Simulation summary

[r²SCAN] TlCo3O6 [Cmcm]: energy of formation = -1.18 eV/atom
[r²SCAN] K24Mo11O45 [Pm]: energy of formation = -2.23 eV/atom
[r²SCAN] Nd2MgHfO6 [P2_1/c]: energy of formation = -3.59 eV/atom
[r²SCAN+rVV10] Zn26SnTe27 [F-43m]: energy of formation = -0.49 eV/atom
[r²SCAN+rVV10] PbSn2Te4 [R-3m]: energy of formation = -0.28 eV/atom
[r²SCAN+rVV10] Hf2GaAs3 [P-4m2]: energy of formation = -0.84 eV/atom
[r²SCAN] Ba6ZrTi4TaN12 [P21/m]: energy of formation = -1.49 eV/atom
[r²SCAN] TiWFe4Al2 [I4_1/amd]: energy of formation = -0.24 eV/atom